First-principles data

* Zn3MgO4 [Pm]: PET-OMat-S (machine-learned potential) energy per atom referenced to the Pc atomic arrangement -0.093 meV/atom